First-principles data

crystal, space group, system, functional, remark, change in unrelaxed cleavage energy per Pt atom with respect to the pristine crystal [eV], σ_max of the rigid traction–separation curve (estimated at the r²SCAN peak position) [GPa], "relative change in peak traction compared with the pure crystal, estimated at the r2SCAN peak opening [%]"
elemental ruthenium, "P63/mmc, No. 194", "(0001) cleavage with Pt replacing Ru atoms at the fracture plane, Pt areal density 3.95 nm⁻², i.e. 1 per 4 in-plane primitive cells, uncharged cell, interlayer spacing 2.13 Å at the cut", RPBE on rescaled r²SCAN geometries, not checked against measurements, -0.84, 32.7, -6.3